## single interstitial Ru atom in a-HfSiO4, charge +2, mean over cells
PBEsol on r2SCAN geometries results
remark: not checked against measurements; a learned potential made the glass
barrier to migrate 10 Å from its lowest site: 1.79 eV

## interstitial Mg atom in organosilicate glass (SiCOH) with a single methyl group per Si, charge +2, mean over cells
DD-PBE0 on r2SCAN geometries results
remark: not checked against measurements; the glass is a bond-switching model
barrier to migrate 10 Å from its lowest site: 2.21 eV

## single interstitial Cu atom in a-InGaZnO4, charge +1, mean over cells
HSE06 on r2SCAN geometries results
remark: not checked against measurements; a learned potential made the glass; a lower path may be missing
barrier to migrate 10 Å from its lowest site: 1.78 eV

## an extra Cu atom in amorphous SrTiO3, charge +2, mean over cells
HSE06 on r2SCAN geometries results
remark: not checked against measurements; a learned potential made the glass
barrier to migrate 10 Å from its lowest site: 2.21 eV

## single interstitial Sr atom in a-SiO2, charge +2, mean over cells
r2SCAN+rVV10 on r2SCAN geometries results
remark: not checked against measurements; a learned potential made the glass
barrier to migrate 10 Å from its lowest site: 1.20 eV

## single interstitial Co atom in a-TiO2, charge +2, mean over cells
r2SCAN+rVV10 on r2SCAN geometries results
remark: not checked against measurements; a learned potential made the glass; a saddle is unconfirmed
barrier to migrate 10 Å from its lowest site: 2.08 eV

## Cu_i in a-Si:H ([H] = 10 at.%), charge +1, mean over cells
DD-PBE0 on r2SCAN geometries results
remark: not checked against measurements; a learned potential made the glass
barrier to migrate 10 Å from its lowest site: 1.12 eV

## interstitial Cd atom in fluorinated silicate glass (SiOF) containing 7% F, charge 0, mean over cells
HSE06 on r2SCAN geometries results
remark: not checked against measurements; the glass is a bond-switching model
barrier to migrate 10 Å from its lowest site: 1.56 eV

## single interstitial K atom in a-La2Si2O7, charge +1, mean over cells
DD-PBE0 on r2SCAN geometries results
remark: not checked against measurements; a learned potential made the glass
barrier to migrate 10 Å from its lowest site: 1.99 eV

## an extra Ga atom in amorphous Si2N2O, charge +1, mean over cells
HSE06 on r2SCAN geometries results
remark: not checked against measurements; a learned potential made the glass; the guest binds to a flaw of the glass in some cells
barrier to migrate 10 Å from its lowest site: 3.01 eV

## an extra Co atom in amorphous HfSiO4, charge +2, mean over cells
PBEsol on r2SCAN geometries results
remark: not checked against measurements; a learned potential made the glass
barrier to migrate 10 Å from its lowest site: 1.68 eV

## an extra Cu atom in amorphous Na2Si2O5, charge 0, mean over cells
DFT-r2SCAN results
remark: not checked against measurements; a learned potential made the glass; a lower path may be missing; charge or spin leaves the guest in some cells
barrier to migrate 10 Å from its lowest site: 1.26 eV